Calculated properties

Ba2CaB6O12(0001) surface (R-3, No. 148); r2SCAN; surface formation energy: 0.48 J/m^2
Co2Mn3O8 (Pmn2_1, No. 31), transition: Curie; HSE06 fit to orders; MFA Curie temperature from a fit to magnetic orderings calculated with HSE06: 207 K; Weiss temperature θ from exchange constants fitted to HSE06 spin-configuration energies: -175 K; spin-wave bandwidth (HSE06, total-energy mapping): 46 meV; spin-wave stiffness D from HSE06 energy mapping: 154 meV Å²
V4GaC3 (P6_3/mmc, No. 194); r2SCAN; ΔH_f: -0.60 eV/atom
ZnAsP (I2_12_12_1, No. 24); the RPA on formation and cohesion (on r²SCAN's orbitals) (remark: from grey As); ΔE_f^RPA: -0.183 eV/atom